## intermetallic TaPd<sub>2</sub> (space group Immm), Al on the Pd site (AlPd), 1 in every 18 substituted
HSE06 results
remark: doubtful: it includes the strain energy of another functional's geometry
substitution energy: -0.09 eV

## intermetallic MgAgZn<sub>2</sub> (space group I4/mmm), Al on the Zn site (AlZn), 1 in every 16 substituted
PET-MAD-S 1.6 (machine-learned potential) results
substitution energy: 0.19 eV

## zirconium tin sulfide ZrSnS<sub>4</sub>, 2D sheet
LDA results
electron affinity χ: 5.61 eV

## cobalt manganese vanadium sulfide CoMnVS<sub>4</sub> (space group Cm)
PET-OMat-S (machine-learned potential) results
incompressibility: 99 GPa